Compound  Space group  Method  Remark  Result  measured
tetragonal Ta5Pd2H5  I4mm, no. 107  r²SCAN  -  mass density 14.58 g/cm^3; E_compound − E_competing phases 64 meV per atom; cohesive energy (E_coh) 5.17 eV/atom; DOS(EF) 0.34 per eV per atom  -
tetragonal Th8UP  I4/mmm, no. 139  r²SCAN  -  calculated band gap 0.00 eV  -
MnNiGa3  P3m1  r²SCAN  -  mass density 7.27 g/cm^3; E_compound − E_competing phases 55 meV per atom; cohesive energy (E_coh) 3.54 eV/atom; DOS(EF) 0.46 per eV per atom  -
orthorhombic GdPd2S  Cmcm, no. 63  r²SCAN  -  largest atomic magnetic moment 6.99 μB; volume magnetization μ0M 0.00 T; Fermi-level spin polarization magnitude 0.0 %; min(E_non-FM) − EFM -2 meV per magnetic atom  -
tetragonal CsSrTeCl  P4/nmm, no. 129  r2SCAN+rVV10  -  static dielectric constant ε0 7.6  -
trigonal Ba2YbCl6  P-3m1, no. 164  GGA-PBEsol  -  PBEsol energy gap between non-f states at the valency found in the Hubbard-I limit 5.1 eV  -
orthorhombic Ba2AgBSe4  C222, no. 21  r2SCAN+rVV10  -  total magnetic moment per atom 0.00 Bohr magnetons per atom  -
cubic TiNbFe4  F-43m, no. 216  r²SCAN  -  mass density 7.51 g/cm^3; E_compound − E_competing phases 15 meV per atom; cohesive energy (E_coh) 5.07 eV/atom; DOS(EF) 0.82 per eV per atom  -
rhombohedral ordered MnNi2Sn0.5Ge0.5  R-3m, no. 166  r²SCAN  -  mass density 8.67 g/cm^3; cohesive energy (E_coh) 4.29 eV/atom; DOS(EF) 0.51 per eV per atom  -
K2Au3Sb2  P3m1  r2SCAN+rVV10  -  ΔEf -0.31 eV/atom  -
orthorhombic La3Ni2Sn7  Cmmm, no. 65  r²SCAN  -  average volume per atom 24.8 Å^3/atom  -
triclinic Na3GdMn2O6  P-1, no. 2  r2SCAN+U+rVV10  -  largest atomic magnetic moment 6.81 μB; volume magnetization μ0M 0.00 T; min(E_non-FM) − EFM -24 meV per magnetic atom  -
cubic MgBeC  F-43m, no. 216  GGA-PBE  -  average volume per atom 10.1 Å^3/atom  -
WFe2Be  Fm-3m  GGA-PBEsol  -  average volume per atom 11.0 Å^3/atom  -
hexagonal MnAlC2  P6_3/mmc, no. 194  r²SCAN  -  ΔEf 0.30 eV/atom  -
rhombohedral BaThAt6  R3, no. 146  r²SCAN  -  total magnetic moment per atom 0.00 Bohr magnetons per atom  -
rhombohedral Li2AuCl3  R-3m, no. 166  r2SCAN+rVV10  -  average volume per atom 19.2 Å^3/atom  -
MgSiF6  Fm-3m  HSE  -  calculated band gap 9.97 eV  -
VRe2  I4/mmm  r²SCAN  -  total magnetic moment per atom 0.00 Bohr magnetons per atom  -
VRhSb  F-43m  r²SCAN  -  ΔEf -0.44 eV/atom  -
KAu3O2  P-3m1  rev-vdW-DF2  -  mass density 8.04 g/cm^3; E_compound − E_competing phases 334 meV per atom  -
trigonal Na2C6O  P-3m1, no. 164  r2SCAN+rVV10  -  ΔEf -0.32 eV/atom  -
orthorhombic triiron tetraoxide  Imma, no. 74  r2SCAN+U  -  largest atomic magnetic moment 3.98 μB  Fe3O4 (Fd-3m): ordered moment 3.6 μB (single crystal, for Fe, 298 K, B (octahedral) site, possibly 1.2% Ti, room temperature uncertain)
cubic Ag3MnO4  P-43n, no. 218  r2SCAN+U  -  calculated band gap 0.69 eV  -
orthorhombic MgNi2(BO3)2  Pnnm, no. 58  r2SCAN+U  -  average volume per atom 9.1 Å^3/atom  -
rhombohedral Li2ZnO2  R-3m, no. 166  r²SCAN  -  total magnetic moment per atom 0.00 Bohr magnetons per atom  -
tetragonal KUOsO6  P4/nmm, no. 129  r²SCAN  -  mass density 7.18 g/cm^3; cohesive energy (E_coh) 5.75 eV/atom  -
tetragonal ordered Ba0.5Sr0.5ZrO3  I-42m, no. 121  HSE06, of the electrons alone, at long wavelengths  -  refraction index 2.035; Δn 0.020  -
rhombohedral strontium metaplumbate  R-3, no. 148  r²SCAN  the crystal is unstable  reaction energy for O2 evolution 1.33 eV per molecule  -
Sr6Y2Al4O15  C2  r²SCAN  -  total magnetic moment per atom 0.00 Bohr magnetons per atom  -
Ti2ZnC  P63/mmc  r²SCAN  -  rigidity modulus 75 GPa; elastic modulus (E) 190 GPa  -
monoclinic Ba2CeO4  P2_1/c, no. 14  r²SCAN  -  average volume per atom 19.0 Å^3/atom  -